Simulation summary

formula & system & functional & remark & result \\
\hline
diamond cubic Si & (C_Si + Zn_Si) complex, charge 0, C3v symmetry, local vibrational mode: the highest of 2, 2-fold degenerate & RPBE at r2SCAN's lattice & another spin is lower in r2SCAN & harmonic mode frequency ω (64-site supercell, Brillouin zone sampled at one point) 649 1/cm \\
NH2-terminated α-cristobalite SiO2(101) (4.9 NH2/nm²) & band of the antisymmetric N-H stretch of weakly hydrogen-bonded NH2 bonded to Si (7 modes per cell) at the reacting site before the step N-H* + HfCl4 → N-HfCl3* + HCl, simulation cell of 1.6 nm² & r2SCAN+rVV10 & such values missed their lab check in r2SCAN+rVV10; one of several forms of this termination & intensity-weighted ⟨ν̃_harm⟩ 3591 1/cm; vibrational wavenumber in the harmonic approximation with hydrogen exchanged for deuterium 2641 1/cm \\